{"compound": "silicon", "space_group": "Fd-3m, no. 227", "system": "beryllium on the silicon site at the undissociated screw dislocation, Burgers vector 1/2⟨110⟩, line along ⟨110⟩, core structure: glide set, reconstructed with a double period, one defect per 15.4 Å of line", "method": "dielectric-dependent r2SCAN hybrid on r2SCAN geometries", "remark": "the same calculation in r2SCAN missed its lab check", "segregation energy from the bulk (charge state -2) to the dislocation core (charge state -1), Fermi level at mid-gap, sign chosen so that positive means attraction [eV]": 0.48}